crystal; case; method; remark; result
SiH4 adsorbate on Si(111) with a complete Si–OH termination layer; adsorbed without dissociation, 0.87/nm²; rev-vdW-DF2//r2SCAN+rVV10; "not checked against measurements; an idealized termination"; adsorption energy E_ads (negative = exothermic) -0.19 eV
Ru(EtCp)2 adsorbed on fluorinated α-Al2O3(0001), with 15.3 bridging F per nm²; adsorbed without dissociation, 0.73/nm²; rev-vdW-DF2//r2SCAN+rVV10; not checked against measurements; adsorption energy E_ads (negative = exothermic) -0.55 eV
AlHF2* on Mo(110); -; optB88-vdW//rev-vdW-DF2; "the same calculation in rev-vdW-DF2 missed its lab check; a bond is so stretched that an adsorbate may be little more than its pieces"; "E_ads (negative if bound) -2.39 eV; formation energy relative to Al(s), HF(g) and H2(g) -4.88 eV"
AlF on Al-terminated Al3Ti(110); -; r2SCAN+rVV10//rev-vdW-DF2; the same calculation in rev-vdW-DF2 missed its lab check; "E_ads (negative if bound) -2.33 eV; formation energy relative to Al(s), HF(g) and H2(g) -1.87 eV"
SiMe3(NHSiMe3) adsorbed on amorphous SiO2 with 4.1 F per nm²; adsorbed without dissociation, 0.69/nm²; RPBE-D3//r2SCAN+rVV10; "not checked against measurements; one small patch, and a learned potential made the glass; the surface is metastable, as it has a lower form"; adsorption energy E_ads (negative = exothermic) -0.66 eV
HCHO on the Sc/Si-terminated ScSi(010) surface (c < a < b setting); -; optB88-vdW//rev-vdW-DF2; the same calculation in rev-vdW-DF2 missed its lab check; "E_ads (negative if bound) -2.22 eV; ΔEf (vs. CH4(g), H2O(g), H2(g)) 0.05 eV"
Al(NMe2)3 adsorbed on Ru(0001), with a full layer of H in fcc hollows; adsorbed without dissociation, 0.99/nm²; rev-vdW-DF2; "not checked against measurements; counts from the monomer, though the vapour can be largely dimers; a bond of the surface opens"; adsorption energy E_ads (negative = exothermic) -0.95 eV
MoO2Cl2 adsorbed on OH-terminated 4H-SiC(0001), with one OH on each top Si atom; adsorbed without dissociation, 1.02/nm²; RPBE-D3//r2SCAN+rVV10; "not checked against measurements; an idealized termination"; adsorption energy E_ads (negative = exothermic) -0.39 eV
adsorbed CO on the clean p(2×2)-reconstructed Si0.5Ge0.5(100) surface with buckled dimers; adsorbed without dissociation, 0.82/nm²; RPBE-D3//r2SCAN+rVV10; "the same calculation in r2SCAN+rVV10 missed its lab check; one random arrangement of the alloy"; adsorption energy E_ads (negative = exothermic) -0.90 eV
Si2Cl6 adsorption on clean P4_2/mnm SnO2(110); adsorbed without dissociation, 0.78/nm²; HSE06-D3//r2SCAN+rVV10; "not checked against measurements; depends on the slab's thickness; at best metastable, as a reacted form is lower in r2SCAN+rVV10"; adsorption energy E_ads (negative = exothermic) -1.19 eV
Cl adatom on clean Ni(111); adsorbate loading of 1.20 per nm²; vdW-DF2; the same calculation in r2SCAN+rVV10 missed its lab check; "adsorption energy E_ads (negative = exothermic) -3.09 eV; adsorption energy using one-half the total energy of free Cl2 as the zero -1.95 eV"
atomic H adsorbed on Ge(100)-(2×1), with one H on each dimer atom; adsorbate loading of 0.78 per nm²; ωB97M-V//r2SCAN+rVV10; "not checked against measurements; at best metastable, as a reacted form is lower in r2SCAN+rVV10; a bond of the surface opens"; "adsorption energy E_ads (negative = exothermic) -1.37 eV; adsorption energy using one-half the total energy of free H2 as the zero 0.99 eV"